With PET-OMat-S (machine-learned potential), we obtain for orthorhombic Ni₃Ta an enthalpy of formation of -0.36 eV per atom. With DFT (r2SCAN), we obtain for BiYO₄ [C2/c] an enthalpy of formation of -2.21 eV per atom. With DFT (PBEsol), we obtain for Co₃Nb₂Ge [P6₃/mmc] an enthalpy of formation of -0.39 eV per atom. Calculations on HfTiBr6 [P-31m] with rev-vdW-DF2 yield an enthalpy of formation of -1.58 eV per atom. With SevenNet-l3i5 (machine-learned potential), we obtain for PdIr₂CoSi₂Ge₂ [P1] (2 + 2 superlattice) an enthalpy of formation of -0.50 eV per atom. With WC, we obtain for AuHf₃ [P4/mmm] (remark: doubtful: it includes the strain energy of another functional's geometry) an enthalpy of formation of -0.32 eV per atom. With DFT (PBEsol), we obtain for InScTe₂ [P3̄m1] (1 + 1 superlattice) an enthalpy of formation of -0.81 eV per atom. With hybrid DFT (HSE06), we obtain for LaPd2SbP [P4/nmm] an enthalpy of formation of -1.14 eV per atom.